Simulation summary

HSE run on gamma-MnO₂ in #12, (001)-oriented surface, film thickness 19.6 Å (remark: not the ground state) finished: surface energy = 0.88 J m-2
r²SCAN run on Na₂UO₄ in #55, (100)-oriented surface, film thickness 14.2 Å finished: surface energy = 0.59 J m-2